Q: What does LAK with a full core hole on r2SCAN geometries give for an O atom (neighbours Ga at 1.80 Å (which has 4 O), Zn at 1.99 Å (4 O), In at 2.17 Å (5 O)) in amorphous InGaZnO4 of low density (5.53 g/cm³) (defect-free, quenched sample 4, 1 eV broadening, energy scale calibrated to ZnO's measured peak) (remark: such values missed their lab check; a learned potential made the glass)?
A: The oxygen K-edge photoabsorption onset (defined by σ reaching 0.25 Mb) is 531.64 eV, the center of gravity of the O K-edge absorption from 528 to 548 eV is 538.58 eV, the location of the 1st of 3 maxima in the O K-edge absorption cross-section is 534.0 eV, the O K-edge absorption peak energy (2nd of 3 peaks) is 536.1 eV and the photon energy at the 3rd of 3 O K-edge absorption maxima is 538.3 eV.